Relaxed structures from a DFT study of Pb on Zn's site in ZnSe (F-43m)

They can include metastable forms and reference structures, such as a clean host or a free molecule. Learned potentials proposed many of the starting structures, and made any amorphous part.

A periodic cell (PbSe108Zn107), relaxed in HSE06:
216
Lattice="0 16.9995 0 -16.9995 0 0 0 0 16.9995" pbc="T T T"
Zn -11.332 0 0
Zn -5.669 0 0
Zn -8.5 2.835 0
Zn -14.092 2.908 0
Zn -2.911 2.91 0.004
Zn -5.701 5.701 0.007
Zn 0 5.668 0
Zn -14.165 8.5 0
Zn -8.499 8.5 0
Zn -2.835 8.5 0
Zn -11.298 11.298 0.007
Zn 0 11.331 0
Zn -14.089 14.088 0.003
Zn -8.5 14.165 0
Se -9.917 1.417 1.417
Se -4.253 1.421 1.42
Se -12.692 4.308 1.428
Se -7.089 4.254 1.42
Se -1.42 4.253 1.42
Se -15.582 7.083 1.417
Se -9.901 7.099 1.426
Se -4.253 7.089 1.42
Se -12.746 9.911 1.42
Se -7.097 9.903 1.426
Se -1.417 9.917 1.417
Se -15.579 12.747 1.42
Se -9.911 12.746 1.42
Se -4.304 12.695 1.427
Se -12.748 15.58 1.42
Se -7.083 15.583 1.417
Se -1.634 15.366 1.633
Se -15.355 1.646 1.651
Zn -8.5 0 2.835
Zn -11.322 2.841 2.84
Zn -5.673 2.837 2.837
Zn -14.159 5.678 2.84
Zn -8.498 5.669 2.84
Zn -2.837 5.673 2.837
Zn -11.33 8.502 2.84
Zn -5.669 8.499 2.84
Zn 0 8.5 2.835
Zn -14.163 11.327 2.836
Zn -8.501 11.331 2.84
Zn -2.839 11.323 2.839
Zn -11.327 14.163 2.836
Zn -5.677 14.16 2.839
Zn -2.907 0.004 2.906
Zn -0.004 2.911 2.912
Zn -16.996 14.094 2.906
Zn -14.089 16.996 2.911
Se -12.691 1.429 4.308
Se -7.089 1.42 4.253
Se -1.42 1.421 4.253
Se -15.571 4.309 4.308
Se -9.91 4.258 4.257
Se -4.251 4.251 4.251
Se -12.742 7.09 4.257
Se -7.083 7.084 4.255
Se -1.42 7.089 4.253
Se -15.579 9.911 4.253
Se -9.916 9.917 4.254
Se -4.257 9.911 4.257
Se -12.749 12.749 4.251
Se -7.088 12.743 4.257
Se -1.427 12.696 4.304
Se -15.579 15.58 4.253
Se -9.911 15.58 4.253
Se -4.304 15.572 4.304
Zn -5.699 0.007 5.699
Zn 0 0.001 5.668
Zn -14.159 2.84 5.678
Zn -8.498 2.84 5.669
Zn -2.837 2.837 5.673
Zn -11.329 5.671 5.671
Zn -5.667 5.668 5.667
Zn -0.007 5.702 5.701
Zn -14.16 8.502 5.669
Zn -8.5 8.5 5.669
Zn -2.84 8.499 5.668
Zn -16.992 11.301 5.699
Zn -11.332 11.332 5.667
Zn -5.67 11.33 5.67
Zn -14.163 14.163 5.672
Zn -8.501 14.16 5.668
Zn -2.839 14.16 5.677
Zn -11.298 16.992 5.701
Se -15.582 1.418 7.083
Se -9.901 1.427 7.098
Se -4.253 1.42 7.089
Se -12.742 4.258 7.09
Se -7.083 4.255 7.083
Se -1.42 4.254 7.089
Se -15.573 7.098 7.098
Se -9.914 7.086 7.085
Se -4.254 7.084 7.083
Se -12.744 9.917 7.083
Se -7.085 9.915 7.085
Se -1.426 9.903 7.097
Se -15.579 12.746 7.088
Se -9.916 12.745 7.083
Se -4.257 12.743 7.088
Se -12.746 15.58 7.088
Se -7.097 15.573 7.097
Se -1.417 15.583 7.083
Zn -14.165 0 8.5
Zn -8.499 0 8.499
Zn -2.835 0 8.5
Zn -11.331 2.84 8.502
Zn -5.669 2.84 8.498
Zn 0 2.835 8.5
Zn -14.16 5.669 8.502
Zn -8.5 5.669 8.5
Zn -2.84 5.669 8.498
Zn -11.331 8.5 8.5
Zn -5.669 8.5 8.5
Zn 0 8.5 8.499
Zn -14.16 11.331 8.498
Zn -8.5 11.331 8.499
Zn -2.84 11.331 8.501
Zn -11.33 14.16 8.498
Zn -5.669 14.16 8.501
Zn 0 14.165 8.5
Se -12.746 1.42 9.911
Se -7.098 1.427 9.902
Se -1.417 1.417 9.917
Se -15.579 4.253 9.911
Se -9.916 4.255 9.917
Se -4.257 4.258 9.91
Se -12.744 7.083 9.916
Se -7.085 7.086 9.914
Se -1.426 7.098 9.901
Se -15.573 9.901 9.901
Se -9.914 9.914 9.914
Se -4.255 9.917 9.916
Se -12.742 12.742 9.91
Se -7.083 12.745 9.916
Se -1.42 12.746 9.911
Se -15.582 15.582 9.917
Se -9.901 15.573 9.901
Se -4.253 15.58 9.911
Zn -11.298 0.008 11.298
Zn 0 0 11.332
Zn -14.164 2.836 11.329
Zn -8.502 2.84 11.331
Zn -2.84 2.84 11.322
Zn -16.992 5.701 11.299
Zn -11.332 5.667 11.333
Zn -5.671 5.671 11.329
Zn -14.16 8.498 11.331
Zn -8.5 8.5 11.331
Zn -2.84 8.502 11.33
Zn -11.329 11.329 11.329
Zn -5.667 11.332 11.332
Zn -0.007 11.298 11.298
Zn -14.159 14.159 11.322
Zn -8.498 14.16 11.33
Zn -2.837 14.163 11.327
Zn -5.701 16.992 11.298
Se -15.58 1.419 12.749
Se -9.911 1.42 12.746
Se -4.307 1.429 12.692
Se -12.749 4.25 12.749
Se -7.089 4.258 12.742
Se -1.428 4.307 12.692
Se -15.579 7.088 12.746
Se -9.916 7.083 12.745
Se -4.257 7.09 12.742
Se -12.742 9.91 12.742
Se -7.083 9.917 12.744
Se -1.42 9.911 12.746
Se -15.571 12.692 12.691
Se -9.91 12.742 12.742
Se -4.251 12.749 12.749
Se -12.692 15.572 12.692
Se -7.089 15.58 12.746
Se -1.42 15.579 12.747
Zn -14.092 0 14.091
Zn 0 2.908 14.092
Zn -0.004 14.088 14.088
Zn -2.911 16.996 14.089
Zn -8.5 0 14.165
Zn -11.329 2.836 14.164
Zn -5.678 2.84 14.159
Zn -14.164 5.671 14.164
Zn -8.502 5.669 14.16
Zn -2.84 5.678 14.159
Zn -11.331 8.498 14.16
Zn -5.669 8.501 14.16
Zn 0 8.5 14.164
Zn -14.159 11.322 14.159
Zn -8.498 11.331 14.159
Zn -2.837 11.327 14.163
Zn -11.322 14.159 14.159
Zn -5.673 14.163 14.163
Se -1.649 1.643 15.356
Se -15.355 15.349 15.354
Se -12.749 1.419 15.58
Se -7.083 1.418 15.582
Se -15.581 4.251 15.58
Se -9.911 4.253 15.579
Se -4.307 4.308 15.571
Se -12.746 7.088 15.579
Se -7.098 7.098 15.573
Se -1.417 7.083 15.582
Se -15.582 9.917 15.582
Se -9.901 9.901 15.573
Se -4.253 9.911 15.579
Se -12.691 12.692 15.571
Se -7.089 12.746 15.579
Se -1.42 12.746 15.579
Se -9.917 15.583 15.582
Se -4.253 15.58 15.579
Pb -16.989 0.008 16.992
Zn -11.298 5.701 16.992
Zn -5.699 11.3 16.992
Zn -2.907 14.093 16.996

A periodic cell (PbSe108Zn107, charge +1, net moment 1 μB), relaxed in HSE06:
216
Lattice="0 16.9995 0 -16.9995 0 0 0 0 16.9995" pbc="T T T"
Zn -11.315 0 0
Zn -5.684 0 0
Zn -8.5 2.838 0
Zn -2.913 2.913 0.034
Zn -5.691 5.691 0.006
Zn 0 5.684 0
Zn -14.161 8.5 0
Zn -8.5 8.5 0
Zn -2.838 8.5 0
Zn -11.308 11.308 0.006
Zn 0 11.315 0
Zn -14.087 14.087 0.034
Zn -8.5 14.161 0
Pb -0.002 16.997 0.002
Se -9.913 1.418 1.418
Se -4.261 1.419 1.419
Se -12.714 4.286 1.43
Se -7.087 4.253 1.418
Se -1.418 4.261 1.419
Se -15.581 7.086 1.418
Se -9.907 7.092 1.423
Se -4.253 7.087 1.418
Se -12.746 9.913 1.418
Se -7.092 9.907 1.423
Se -1.418 9.913 1.418
Se -15.581 12.739 1.419
Se -9.912 12.746 1.418
Se -4.286 12.713 1.431
Se -12.739 15.581 1.419
Se -7.086 15.582 1.418
Se -15.413 1.586 1.585
Se -1.589 15.411 1.589
Zn -8.5 0 2.838
Zn -11.315 2.839 2.839
Zn -5.681 2.844 2.844
Zn -14.16 5.684 2.839
Zn -8.498 5.671 2.839
Zn -2.844 5.681 2.844
Zn -11.329 8.501 2.839
Zn -5.671 8.498 2.839
Zn 0 8.5 2.838
Zn -14.156 11.319 2.844
Zn -8.501 11.329 2.839
Zn -2.839 11.314 2.839
Zn -11.319 14.156 2.844
Zn -5.685 14.16 2.84
Zn -2.914 0.034 2.914
Zn -0.033 2.913 2.913
Zn -16.965 14.085 2.914
Zn -14.086 16.966 2.913
Se -12.714 1.43 4.285
Se -7.087 1.418 4.253
Se -1.418 1.419 4.261
Se -15.569 4.286 4.285
Se -9.911 4.256 4.256
Se -4.251 4.251 4.251
Se -12.744 7.088 4.256
Se -7.083 7.083 4.253
Se -1.418 7.087 4.253
Se -15.581 9.913 4.253
Se -9.916 9.916 4.253
Se -4.256 9.911 4.256
Se -12.748 12.749 4.251
Se -7.089 12.744 4.256
Se -1.43 12.713 4.286
Se -15.581 15.581 4.261
Se -9.912 15.582 4.253
Se -4.286 15.569 4.286
Zn -5.692 0.006 5.692
Zn 0 0 5.684
Zn -14.16 2.839 5.685
Zn -8.498 2.839 5.671
Zn -2.844 2.844 5.681
Zn -11.329 5.671 5.671
Zn -5.67 5.67 5.67
Zn -0.006 5.691 5.691
Zn -14.161 8.501 5.671
Zn -8.5 8.5 5.669
Zn -2.839 8.498 5.671
Zn -16.993 11.308 5.692
Zn -11.33 11.33 5.67
Zn -5.671 11.329 5.671
Zn -14.156 14.156 5.681
Zn -8.501 14.161 5.671
Zn -2.839 14.16 5.685
Zn -11.308 16.993 5.691
Se -15.581 1.418 7.086
Se -9.907 1.423 7.092
Se -4.253 1.418 7.087
Se -12.744 4.256 7.088
Se -7.083 4.253 7.083
Se -1.418 4.253 7.087
Se -15.576 7.092 7.092
Se -9.915 7.085 7.085
Se -4.253 7.083 7.083
Se -12.746 9.916 7.083
Se -7.085 9.915 7.085
Se -1.423 9.907 7.092
Se -15.581 12.746 7.087
Se -9.916 12.746 7.083
Se -4.256 12.744 7.089
Se -12.746 15.582 7.087
Se -7.092 15.576 7.092
Se -1.418 15.582 7.086
Zn -14.161 0 8.5
Zn -8.5 0 8.5
Zn -2.838 0 8.5
Zn -11.329 2.839 8.501
Zn -5.671 2.839 8.499
Zn 0 2.838 8.5
Zn -14.16 5.671 8.501
Zn -8.5 5.669 8.5
Zn -2.839 5.671 8.499
Zn -11.33 8.5 8.5
Zn -5.669 8.5 8.5
Zn 0 8.5 8.5
Zn -14.161 11.329 8.499
Zn -8.5 11.33 8.5
Zn -2.839 11.329 8.501
Zn -11.329 14.161 8.499
Zn -5.671 14.161 8.501
Zn 0 14.161 8.5
Se -12.746 1.418 9.912
Se -7.092 1.423 9.908
Se -1.418 1.418 9.913
Se -15.581 4.254 9.912
Se -9.916 4.253 9.916
Se -4.255 4.256 9.911
Se -12.746 7.084 9.916
Se -7.084 7.085 9.915
Se -1.423 7.092 9.908
Se -15.576 9.908 9.908
Se -9.915 9.915 9.915
Se -4.253 9.916 9.916
Se -12.744 12.744 9.911
Se -7.083 12.746 9.916
Se -1.418 12.746 9.913
Se -15.581 15.582 9.913
Se -9.907 15.577 9.908
Se -4.253 15.582 9.913
Zn -11.308 0.006 11.308
Zn 0 0 11.315
Zn -14.155 2.844 11.319
Zn -8.501 2.839 11.329
Zn -2.839 2.839 11.315
Zn -16.993 5.691 11.308
Zn -11.329 5.67 11.33
Zn -5.671 5.671 11.329
Zn -14.16 8.499 11.329
Zn -8.5 8.5 11.33
Zn -2.839 8.501 11.329
Zn -11.329 11.329 11.329
Zn -5.67 11.33 11.33
Zn -0.006 11.308 11.308
Zn -14.16 14.16 11.315
Zn -8.498 14.161 11.329
Zn -2.844 14.156 11.319
Zn -5.691 16.993 11.308
Se -15.58 1.419 12.738
Se -9.912 1.418 12.746
Se -4.285 1.43 12.714
Se -12.748 4.252 12.748
Se -7.088 4.256 12.744
Se -1.43 4.286 12.714
Se -15.581 7.087 12.746
Se -9.916 7.084 12.746
Se -4.255 7.088 12.744
Se -12.744 9.911 12.744
Se -7.083 9.916 12.746
Se -1.418 9.913 12.746
Se -15.569 12.714 12.714
Se -9.911 12.744 12.744
Se -4.251 12.748 12.748
Se -12.714 15.57 12.714
Se -7.087 15.582 12.746
Se -1.418 15.581 12.739
Zn -14.086 0.035 14.087
Zn -16.965 2.913 14.087
Zn -0.034 14.087 14.087
Zn -2.913 16.966 14.087
Zn -8.5 0 14.162
Zn -11.318 2.844 14.156
Zn -5.684 2.839 14.16
Zn -14.155 5.681 14.156
Zn -8.501 5.671 14.161
Zn -2.839 5.684 14.16
Zn -11.329 8.499 14.161
Zn -5.671 8.501 14.161
Zn 0 8.5 14.162
Zn -14.16 11.315 14.16
Zn -8.499 11.329 14.161
Zn -2.844 11.319 14.156
Zn -11.315 14.16 14.16
Zn -5.681 14.156 14.156
Se -1.585 1.586 15.413
Se -15.413 15.415 15.414
Se -12.738 1.419 15.58
Se -7.086 1.418 15.582
Se -15.58 4.262 15.58
Se -9.912 4.254 15.581
Se -4.285 4.286 15.569
Se -12.746 7.087 15.581
Se -7.092 7.092 15.576
Se -1.418 7.086 15.582
Se -15.581 9.914 15.582
Se -9.907 9.908 15.577
Se -4.253 9.913 15.582
Se -12.714 12.714 15.569
Se -7.087 12.746 15.582
Se -1.418 12.739 15.581
Se -9.913 15.582 15.582
Se -4.261 15.581 15.581
Zn -14.087 2.913 16.965
Zn -11.308 5.691 16.993
Zn -5.692 11.308 16.993
Zn -2.914 14.085 16.965

A periodic cell (PbSe108Zn107, charge +2), relaxed in HSE06:
216
Lattice="0 16.9995 0 -16.9995 0 0 0 0 16.9995" pbc="T T T"
Zn -11.297 0 0
Zn -5.702 0 0
Zn -8.5 2.842 0
Zn -5.683 5.683 0.005
Zn 0 5.702 0
Zn -14.158 8.5 0
Zn -8.5 8.5 -0.001
Zn -2.842 8.5 0
Zn -11.317 11.317 0.005
Zn 0 11.297 0
Zn -8.5 14.158 0
Pb -0.004 16.996 0.003
Zn -2.92 2.92 0.07
Zn -14.079 14.08 0.07
Se -9.909 1.419 1.418
Se -4.272 1.418 1.418
Se -12.735 4.264 1.43
Se -7.086 4.254 1.416
Se -1.418 4.272 1.417
Se -15.581 7.09 1.418
Se -9.913 7.087 1.42
Se -4.254 7.086 1.416
Se -12.745 9.914 1.416
Se -7.087 9.913 1.42
Se -1.419 9.91 1.419
Se -15.582 12.728 1.418
Se -9.913 12.746 1.416
Se -4.266 12.734 1.432
Se -12.727 15.582 1.417
Se -7.09 15.581 1.419
Se -15.48 1.52 1.516
Se -1.523 15.476 1.523
Zn -8.5 0 2.842
Zn -11.31 2.838 2.838
Zn -14.162 5.69 2.838
Zn -8.5 5.673 2.838
Zn -11.327 8.5 2.838
Zn -5.673 8.499 2.838
Zn 0 8.5 2.842
Zn -8.501 11.327 2.838
Zn -2.838 11.308 2.838
Zn -5.691 14.161 2.838
Zn -2.922 0.071 2.922
Zn -5.691 2.852 2.852
Zn -0.071 2.92 2.92
Zn -2.852 5.691 2.852
Zn -14.147 11.308 2.852
Zn -16.928 14.077 2.922
Zn -11.308 14.147 2.852
Zn -14.079 16.929 2.92
Se -12.735 1.431 4.264
Se -7.086 1.416 4.254
Se -1.418 1.418 4.272
Se -15.569 4.265 4.264
Se -9.913 4.254 4.253
Se -4.252 4.252 4.252
Se -12.746 7.087 4.253
Se -7.084 7.084 4.252
Se -1.416 7.086 4.254
Se -15.584 9.914 4.254
Se -9.916 9.916 4.252
Se -4.254 9.912 4.254
Se -12.748 12.748 4.252
Se -7.087 12.746 4.254
Se -1.432 12.734 4.266
Se -15.582 15.582 4.272
Se -9.913 15.584 4.254
Se -4.266 15.567 4.266
Zn -5.684 0.005 5.683
Zn 0 0 5.702
Zn -14.162 2.838 5.689
Zn -8.5 2.839 5.673
Zn -2.852 2.852 5.691
Zn -11.329 5.671 5.671
Zn -5.673 5.673 5.673
Zn -0.005 5.683 5.683
Zn -14.161 8.5 5.673
Zn -8.5 8.5 5.67
Zn -2.839 8.499 5.673
Zn -16.994 11.316 5.684
Zn -11.327 11.327 5.673
Zn -5.671 11.328 5.671
Zn -14.147 14.147 5.691
Zn -8.501 14.161 5.673
Zn -2.838 14.161 5.691
Zn -11.317 16.995 5.683
Se -15.581 1.419 7.089
Se -9.913 1.42 7.086
Se -4.254 1.416 7.086
Se -12.746 4.254 7.086
Se -7.084 4.252 7.084
Se -1.416 4.254 7.086
Se -15.58 7.087 7.086
Se -9.916 7.084 7.084
Se -4.252 7.084 7.084
Se -12.748 9.916 7.084
Se -7.084 9.915 7.084
Se -1.42 9.913 7.087
Se -15.584 12.746 7.086
Se -9.916 12.748 7.084
Se -4.254 12.746 7.087
Se -12.745 15.584 7.086
Se -7.087 15.579 7.087
Se -1.419 15.581 7.09
Zn -14.158 0 8.5
Zn -8.5 0.001 8.5
Zn -2.842 0 8.5
Zn -11.326 2.839 8.499
Zn -5.673 2.839 8.499
Zn 0 2.842 8.499
Zn -14.161 5.673 8.499
Zn -8.5 5.67 8.499
Zn -2.838 5.673 8.499
Zn -11.329 8.5 8.499
Zn -5.67 8.5 8.5
Zn 0 8.5 8.5
Zn -14.161 11.327 8.499
Zn -8.5 11.329 8.5
Zn -2.839 11.327 8.501
Zn -11.327 14.161 8.499
Zn -5.673 14.161 8.501
Zn 0 14.158 8.5
Se -12.745 1.416 9.913
Se -7.086 1.42 9.913
Se -1.419 1.419 9.909
Se -15.583 4.255 9.913
Se -9.915 4.252 9.915
Se -4.253 4.254 9.913
Se -12.747 7.084 9.915
Se -7.084 7.084 9.915
Se -1.42 7.087 9.913
Se -15.58 9.914 9.913
Se -9.916 9.916 9.915
Se -4.252 9.916 9.916
Se -12.746 12.746 9.913
Se -7.084 12.748 9.916
Se -1.416 12.746 9.913
Se -15.581 15.581 9.909
Se -9.913 15.58 9.913
Se -4.254 15.584 9.913
Zn -11.317 0.006 11.317
Zn 0 0 11.297
Zn -8.5 2.839 11.326
Zn -2.838 2.838 11.309
Zn -14.146 2.853 11.307
Zn -16.994 5.683 11.316
Zn -11.326 5.673 11.326
Zn -5.671 5.671 11.329
Zn -14.161 8.5 11.326
Zn -8.5 8.5 11.329
Zn -2.838 8.5 11.327
Zn -11.329 11.329 11.329
Zn -5.673 11.327 11.327
Zn -0.005 11.317 11.317
Zn -2.852 14.148 11.308
Zn -14.162 14.162 11.31
Zn -8.5 14.161 11.327
Zn -5.683 16.995 11.317
Se -15.581 1.419 12.726
Se -9.913 1.416 12.745
Se -4.264 1.431 12.735
Se -12.747 4.253 12.747
Se -7.086 4.254 12.746
Se -1.431 4.265 12.735
Se -15.583 7.087 12.745
Se -9.915 7.084 12.747
Se -4.253 7.087 12.746
Se -12.746 9.913 12.746
Se -7.084 9.916 12.747
Se -1.416 9.914 12.745
Se -15.568 12.736 12.735
Se -9.913 12.746 12.746
Se -4.252 12.748 12.747
Se -12.735 15.569 12.735
Se -7.086 15.584 12.745
Se -1.418 15.582 12.727
Zn -14.079 0.073 14.079
Zn -16.926 2.921 14.078
Zn -11.307 2.853 14.146
Zn -14.146 5.692 14.146
Zn -2.852 11.309 14.147
Zn -5.691 14.147 14.147
Zn -0.07 14.08 14.079
Zn -2.92 16.929 14.079
Zn -8.5 0 14.158
Zn -5.69 2.838 14.162
Zn -8.5 5.673 14.161
Zn -2.838 5.69 14.162
Zn -11.326 8.5 14.161
Zn -5.673 8.5 14.161
Zn 0 8.5 14.158
Zn -14.162 11.31 14.162
Zn -8.5 11.327 14.161
Zn -11.31 14.162 14.162
Se -1.516 1.52 15.479
Se -15.48 15.483 15.48
Se -12.726 1.419 15.581
Se -7.09 1.419 15.58
Se -15.581 4.274 15.581
Se -9.913 4.255 15.583
Se -4.264 4.265 15.568
Se -12.745 7.087 15.583
Se -7.086 7.087 15.579
Se -1.419 7.09 15.58
Se -15.581 9.91 15.58
Se -9.913 9.914 15.579
Se -4.254 9.914 15.583
Se -12.735 12.736 15.568
Se -7.086 12.746 15.583
Se -1.418 12.728 15.582
Se -9.909 15.581 15.58
Se -4.272 15.582 15.582
Zn -14.079 2.921 16.926
Zn -2.922 14.077 16.928
Zn -11.317 5.683 16.994
Zn -5.684 11.316 16.994

A periodic cell (PbSe108Zn107, charge +1, net moment 1 μB), relaxed in HSE06:
216
Lattice="0 16.9995 0 -16.9995 0 0 0 0 16.9995" pbc="T T T"
Zn -11.316 0 0
Zn -5.684 0 0
Pb -0.001 -0.001 0.002
Zn -8.5 2.838 0
Zn -2.912 2.913 0.033
Zn -5.691 5.692 0.006
Zn 0 5.684 0
Zn -14.162 8.5 0
Zn -8.5 8.5 0
Zn -2.838 8.5 0
Zn -11.308 11.309 0.006
Zn 0 11.316 0
Zn -14.087 14.087 0.033
Zn -8.5 14.162 0
Se -9.913 1.418 1.417
Se -4.26 1.419 1.418
Se -12.714 4.286 1.429
Se -7.087 4.254 1.417
Se -1.418 4.261 1.418
Se -15.582 7.086 1.417
Se -9.908 7.092 1.423
Se -4.253 7.087 1.417
Se -12.746 9.913 1.418
Se -7.092 9.908 1.423
Se -1.418 9.914 1.417
Se -15.581 12.74 1.418
Se -9.912 12.747 1.418
Se -4.286 12.714 1.43
Se -12.739 15.581 1.418
Se -7.086 15.582 1.417
Se -15.413 1.587 1.585
Se -1.588 15.412 1.588
Zn -8.5 0 2.838
Zn -11.315 2.839 2.839
Zn -5.68 2.844 2.843
Zn -14.16 5.684 2.839
Zn -8.498 5.671 2.839
Zn -2.843 5.681 2.843
Zn -11.329 8.501 2.839
Zn -5.671 8.499 2.839
Zn 0 8.5 2.838
Zn -14.156 11.32 2.843
Zn -8.501 11.329 2.839
Zn -2.839 11.315 2.839
Zn -11.319 14.156 2.843
Zn -5.685 14.161 2.839
Zn -2.914 0.034 2.913
Zn -0.034 2.913 2.913
Zn -16.965 14.086 2.913
Zn -14.086 16.966 2.913
Se -12.714 1.43 4.285
Se -7.087 1.418 4.253
Se -1.418 1.419 4.26
Se -15.569 4.286 4.285
Se -9.911 4.256 4.255
Se -4.251 4.252 4.251
Se -12.744 7.089 4.255
Se -7.083 7.084 4.253
Se -1.418 7.087 4.253
Se -15.581 9.913 4.253
Se -9.916 9.917 4.253
Se -4.256 9.912 4.255
Se -12.748 12.749 4.251
Se -7.088 12.744 4.255
Se -1.43 12.714 4.286
Se -15.581 15.582 4.26
Se -9.912 15.582 4.253
Se -4.286 15.57 4.286
Zn -5.692 0.007 5.691
Zn 0 0 5.683
Zn -14.161 2.839 5.684
Zn -8.499 2.839 5.67
Zn -2.844 2.844 5.68
Zn -11.329 5.671 5.67
Zn -5.67 5.67 5.669
Zn -0.006 5.692 5.691
Zn -14.161 8.501 5.67
Zn -8.5 8.5 5.669
Zn -2.839 8.499 5.67
Zn -16.993 11.308 5.691
Zn -11.33 11.33 5.67
Zn -5.671 11.329 5.671
Zn -14.156 14.156 5.68
Zn -8.501 14.161 5.67
Zn -2.839 14.161 5.685
Zn -11.308 16.994 5.691
Se -15.582 1.418 7.085
Se -9.907 1.423 7.092
Se -4.253 1.418 7.086
Se -12.744 4.256 7.088
Se -7.083 4.254 7.083
Se -1.418 4.254 7.086
Se -15.576 7.092 7.092
Se -9.915 7.085 7.084
Se -4.253 7.084 7.083
Se -12.746 9.917 7.083
Se -7.085 9.915 7.084
Se -1.423 9.908 7.092
Se -15.581 12.747 7.087
Se -9.916 12.747 7.083
Se -4.256 12.744 7.088
Se -12.746 15.582 7.086
Se -7.092 15.577 7.092
Se -1.418 15.582 7.086
Zn -14.162 0 8.499
Zn -8.5 0.001 8.5
Zn -2.838 0 8.499
Zn -11.329 2.839 8.501
Zn -5.671 2.839 8.498
Zn 0 2.838 8.499
Zn -14.161 5.671 8.501
Zn -8.5 5.67 8.499
Zn -2.839 5.671 8.498
Zn -11.33 8.5 8.5
Zn -5.669 8.5 8.5
Zn 0 8.5 8.5
Zn -14.161 11.329 8.498
Zn -8.5 11.33 8.5
Zn -2.839 11.329 8.501
Zn -11.329 14.161 8.498
Zn -5.671 14.161 8.501
Zn 0 14.162 8.499
Se -12.746 1.418 9.912
Se -7.092 1.423 9.907
Se -1.418 1.418 9.913
Se -15.581 4.254 9.912
Se -9.916 4.254 9.916
Se -4.255 4.256 9.911
Se -12.746 7.084 9.916
Se -7.085 7.085 9.914
Se -1.423 7.092 9.907
Se -15.576 9.908 9.907
Se -9.915 9.915 9.915
Se -4.253 9.917 9.916
Se -12.744 12.744 9.911
Se -7.083 12.747 9.916
Se -1.418 12.747 9.912
Se -15.582 15.582 9.913
Se -9.908 15.577 9.907
Se -4.253 15.582 9.912
Zn -11.308 0.007 11.308
Zn 0 0 11.315
Zn -14.156 2.844 11.319
Zn -8.501 2.839 11.329
Zn -2.839 2.839 11.315
Zn -16.993 5.692 11.308
Zn -11.33 5.67 11.329
Zn -5.671 5.671 11.329
Zn -14.161 8.499 11.329
Zn -8.5 8.5 11.33
Zn -2.839 8.502 11.329
Zn -11.329 11.329 11.329
Zn -5.67 11.33 11.33
Zn -0.006 11.309 11.308
Zn -14.16 14.161 11.315
Zn -8.498 14.161 11.329
Zn -2.843 14.156 11.319
Zn -5.691 16.994 11.308
Se -15.581 1.419 12.738
Se -9.912 1.418 12.746
Se -4.285 1.431 12.714
Se -12.748 4.252 12.748
Se -7.088 4.256 12.744
Se -1.43 4.286 12.714
Se -15.581 7.088 12.746
Se -9.916 7.084 12.746
Se -4.255 7.089 12.744
Se -12.744 9.912 12.744
Se -7.083 9.917 12.746
Se -1.418 9.913 12.746
Se -15.569 12.715 12.714
Se -9.911 12.745 12.744
Se -4.251 12.749 12.748
Se -12.714 15.57 12.714
Se -7.087 15.582 12.746
Se -1.418 15.581 12.739
Zn -14.087 0.035 14.087
Zn -16.965 2.913 14.086
Zn -0.034 14.087 14.086
Zn -2.913 16.966 14.086
Zn -8.5 0 14.161
Zn -11.319 2.844 14.156
Zn -5.684 2.839 14.16
Zn -14.156 5.681 14.156
Zn -8.501 5.671 14.16
Zn -2.839 5.685 14.16
Zn -11.329 8.499 14.161
Zn -5.671 8.501 14.16
Zn 0 8.5 14.161
Zn -14.16 11.316 14.16
Zn -8.499 11.329 14.161
Zn -2.844 11.32 14.156
Zn -11.315 14.161 14.16
Zn -5.681 14.156 14.156
Se -1.585 1.586 15.413
Se -15.414 15.415 15.413
Se -12.739 1.419 15.58
Se -7.086 1.418 15.581
Se -15.581 4.261 15.58
Se -9.912 4.254 15.581
Se -4.285 4.286 15.569
Se -12.746 7.088 15.581
Se -7.092 7.092 15.576
Se -1.418 7.087 15.581
Se -15.582 9.914 15.581
Se -9.908 9.908 15.576
Se -4.253 9.913 15.581
Se -12.714 12.715 15.569
Se -7.087 12.747 15.581
Se -1.418 12.74 15.58
Se -9.913 15.582 15.581
Se -4.26 15.581 15.581
Zn -14.087 2.913 16.965
Zn -11.308 5.692 16.993
Zn -5.692 11.308 16.993
Zn -2.914 14.086 16.965
